Computed values

Formula & Symmetry & System & Theory & Remark & Formation energy from the elements [eV atom⁻¹] & experiment \\
\hline
trizinc dinitride (Zn$_{3}$N$_{2}$) & P$\bar{3}$m1, no. 164 & - & r2SCAN+D3(BJ)-ATM & - & 0.1 & Zn3N2 (cubic, Ia-3): formation enthalpy -23 kJ/mol, or -0.0477 eV/atom \\
Zr$_{4}$CuAl & P4/mmm, no. 123 & - & r2SCAN-L & doubtful: it includes the strain energy of another functional's geometry & -0.2 & - \\
LaYSi$_{2}$O$_{7}$ & C2/m, no. 12 & C2 order with 67% unlike pairs & AM05 & doubtful: it includes the strain energy of another functional's geometry & -3.2 & - \\
W$_{3}$VS$_{6}$Te$_{2}$ & Imm2, no. 44 & - & rVV10 & - & -0.7 & - \\
cobalt thiophosphate (CoPS$_{3}$) & C2/m, no. 12 & - & rev-vdW-DF2 & - & -0.4 & - \\
BeTl$_{2}$PbTe$_{4}$ & Fmm2, no. 42 & - & PET-OMat-S (machine-learned potential) & - & -0.2 & - \\
SnGe$_{3}$Se$_{4}$ & I4/mmm, no. 139 & - & LDA & doubtful: it includes the strain energy of another functional's geometry & -0.3 & - \\
Sc3VFe4 & R-3m & - & r²SCAN & doubtful & 0.1 & - \\
MgCd$_{4}$S$_{2}$Se$_{3}$ & R3m, no. 160 & - & LDA & doubtful: it includes the strain energy of another functional's geometry & -0.7 & - \\
HfNbMn$_{2}$ & P4/mmm, no. 123 & - & LDA & doubtful: it includes the strain energy of another functional's geometry & -0.2 & - \\
ZrMn$_{3}$Pd$_{12}$ & P4/mmm, no. 123 & - & r²SCAN & - & -0.5 & - \\
Pt4Co4Ge & I4/mmm & - & PBEsol & - & -0.1 & - \\
Ca$_{3}$Sn$_{2}$O$_{7}$ & I4/mmm, no. 139 & - & HSE06 & doubtful: it includes the strain energy of another functional's geometry & -2.3 & - \\
Sc$_{3}$AsSeS & Imm2, no. 44 & - & HSE06 & doubtful: it includes the strain energy of another functional's geometry & -1.8 & - \\
ordered ZnSe0.25S0.25Te0.5 & #39 & - & r²SCAN & - & -0.7 & - \\
Sr$_{2}$TiNbO$_{6}$ & C2/m, no. 12 & - & BLYP & - & -3.3 & - \\